Computed values

At the transition-state theory on optB88-vdW//r2SCAN+rVV10 level, HfCl4 adsorbed on a full inhibitor layer of aniline (bound by aniline → C6H6N* + H*; 2.7 per nm²) on clean a-Al$_2$O$_3$ surface (1.11 nm² surface unit cell, gas-phase pressure of 10 Pa) (remark: not checked against measurements; one patch of a glass that a learned potential made; with estimated vibrations) shows a log10 of the equilibrium fractional coverage by the intact molecule, ignoring reactions (250 °C) of -2.0.